Computed values

- SrLa2Ti3O10 in Cmcm: DFT-r2SCAN optical dielectric constant 4.95, minimum optical vibrational frequency 65 cm^-1, highest zone-centre vibrational frequency including the LO shift 894 cm^-1
- VO(PO$_4$) in P4/n, #85, temperature: 300: Boltzmann equation in r2SCAN+rVV10 orientation-averaged phonon thermal conductivity at 300 K from r²SCAN Boltzmann transport calculations 9.90 W m-1 K-1
- Ca$_7$Mg$_6$Si$_{14}$ in P6/mmm, #191: r2SCAN, from the optical spectrum ω$_p$,intra 2.54 eV
- VOsSb in F$\bar{4}$3m, #216: DFT-r2SCAN cell volume per atom 18.4 Å³ per atom